DFT results

With DFT-PBEsol, we obtain for C$_3$Hf$_4$N (Cmmm, No. 65) (uniaxially strained by +3% along [100], zero transverse strain) an average nearest-neighbor distance of 2.288 angstrom, a minimum first-shell coordination distance d$_{min}$ of Hf of 2.286 angstrom and a longest Hf–neighbour distance in the first coordination sphere of 2.340 angstrom.
With rev-vdW-DF2, we obtain for Ge4SSe2Te (Pm) a theoretical minimum direct band gap of 0.660 eV.
Calculations on CdMgO$_6$Zn$_4$ (Cm, No. 8) with RPBE yield a reciprocal of the direction-averaged inverse hole effective mass of 0.595 m0.
With DFT (r2SCAN), we obtain for alpha-tungstia (P4/ncc, No. 130) (ε$_{biax}$ = +3.6% in the (001) plane, all other strains zero) (remark: doubtful) a reciprocal of the direction-averaged inverse hole effective mass of 1.640 m0 and a strain energy of 24.21 meV/atom.
Calculations on an atomically thin sheet of germanium(II) selenide (GeSe) (in-plane ε$_{xx}$ = ε$_{yy}$ = +3%) with DFT (LDA) yield a theoretical bandgap of 1.14 eV.
With DFT-PBEsol, we obtain for Cu$_2$S$_4$TiZn (Pmn2$_1$, No. 31) a relative total energy (I$\bar{4}$2m phase taken as zero) of 3.13 meV/atom and a reciprocal of the direction-averaged inverse hole effective mass of 0.860 m0.
With DFT-PBEsol, we obtain for RuCo3Si4 (R3) (+1.5% biaxial strain in the (10-10) plane) a cell volume per atom of 11.4 Å^3/atom.
Calculations on alpha-CsPbI3 (Pm-3m) (at 3 GPa) with HSE06@PBE yield a theoretical bandgap of 1.26 eV.
Calculations on PbSnCTe (R3m) with revTPSS (remark: doubtful) yield a density of states within about 0.2 eV of the Fermi energy of 0.198 states/eV per atom.
Calculations on AlNbRu6 (P4/mmm) (+2.4% biaxial strain in the (001) plane) with DFT (r2SCAN) yield a relative change in the (001) interplanar spacing of -3.382 %.
With PBE+D3(BJ), we obtain for aluminium thiophosphate (AlPS$_4$) (P$\bar{4}$2c, No. 112) a static k value of 6.2.
Calculations on GeO$_8$Ti$_3$ (Cmmm, No. 65) with DFT-PBE yield a reciprocal of the direction-averaged inverse hole effective mass of 2.137 m0.
Calculations on Ga$_2$InO$_6$Sc (R3, No. 146) with DFT (r2SCAN) yield a ΔE$_f$ of -2.45 eV per atom.
With SevenNet-0 (machine-learned potential), we obtain for FNa$_2$Se$_2$Y (Cmmm, No. 65) (remark: without LO-TO splitting) an ω$_{max}$(Γ) of 290 cm⁻¹.
With DFT-PBE, we obtain for Al$_4$AsIn$_4$P$_4$Sb$_3$ (R3m, No. 160) (-1% isotropic strain within the (0001) plane) a relative change in the (0001) interplanar spacing of 0.531 %.
Calculations on Cd$_2$OS (P3m1, No. 156) with PET-OMat-S+D3(BJ) (machine-learned potential) yield a cell volume per atom of 20.7 Å^3/atom.
Calculations on hydrogen (H) (Cmmm, No. 65) (applied [010]–[100] shear of +2.25%) with rSCAN yield an average electron effective mass of 0.78 m0.
With WC, we obtain for AlGaInScSe$_6$ (R3, No. 146) a ΔE$_f$ of -0.87 eV per atom.
With DFT-PBEsol, we obtain for InGa5P6 (P3m1) a reciprocal of the direction-averaged inverse hole effective mass of 0.304 m0.
Calculations on Pb2SiC (Pmm2) with DFT (LDA) yield a density of states within about 0.2 eV of the Fermi energy of 0.344 states/eV per atom and a ⟨v$_F$⟩ of 8.447 10⁵ m/s.
Calculations on CaY2CrO6 (R-3) (-1% biaxial strain in the (0001) plane) with DFT-PBEsol yield a lattice parameter a of 5.626 angstrom, a c of 13.43 angstrom, a crystallographic density D$_x$ of 4.952 g cm⁻³, an average nearest-neighbor distance of 2.004 angstrom, a minimum first-shell coordination distance d$_{min}$ of Cr of 1.912 angstrom and a longest Cr–neighbour distance in the first coordination sphere of 1.912 angstrom.
With DFT (LDA), we obtain for cubic barium zirconium oxide (Pm$\bar{3}$m, No. 221) (ε_[111] = -2.4%, uniaxial) an average electron effective mass of 0.46 m0.
With DFT-PBEsol, we obtain for O$_6$Pb$_2$SnZr (I4/m, No. 87) (at 8 GPa) a ΔV/V$_0$ of -4.354 %.
With DFT-PBEsol, we obtain for an atomically thin sheet of FNPbSn (in-plane ε$_{xx}$ = ε$_{yy}$ = -2.4%) a strain energy of 8.998 meV/atom and a mean in-plane stress (σ$_{xx}$ + σ$_{yy}$)/2 (negative in compression) of -1.462 N/m.
With DFT-PBEsol, we obtain for Ag$_9$AuIn$_2$ (P4/mmm, No. 123) (+1.2% isotropic strain within the (100) plane) an avg. in-plane stress (+ = tension) of 1.412 GPa.
Calculations on an atomically thin sheet of chromium diselenide (CrSe$_2$) (uniaxial strain ε$_{yy}$ = +1%, y in-plane and ⊥ shortest lattice vector) with DFT-PBE yield a density of states within about 0.2 eV of the Fermi energy of 0.777 states/eV per atom, a spin polarization near E$_F$ of 85.02 %, a maximum spin magnetic moment on a single atom of 2.361 μB, a strain energy of 0.541 meV/atom and a uniaxial membrane stress (negative in compression) of 0.496 N/m.
Calculations on BiCd$_2$O$_6$Ta (R$\bar{3}$, No. 148) (-2% isotropic strain within the (0001) plane) with LAK (remark: doubtful) yield a reciprocal of the direction-averaged inverse hole effective mass of 0.706 m0.
With HSEsol, we obtain for GaO$_3$Sc (R3c, No. 161) a theoretical bandgap of 5.59 eV.
Calculations on HfNbO6Sr2 (P4/mmm) with DFT (r2SCAN) yield a ΔE$_f$ of -3.33 eV per atom.
With MACE-MPA-0 (machine-learned potential), we obtain for BaBiNaO$_6$Zr (P4/nmm, No. 129) a cell volume per atom of 15.1 Å^3/atom.
With DFT-PBEsol, we obtain for Si$_4$Ti$_3$V (Pmmm, No. 47) (uniaxially strained by +2.4% along [100], zero transverse strain) an average nearest-neighbor distance of 2.584 angstrom, a minimum first-shell coordination distance d$_{min}$ of Si of 2.568 angstrom and a longest Si–neighbour distance in the first coordination sphere of 2.838 angstrom.
With PBE+rVV10L, we obtain for C15 V$_2$Zr a theoretical bandgap of 0.00 eV. Measurements on it find a band gap of 0 eV (a metal, no gap).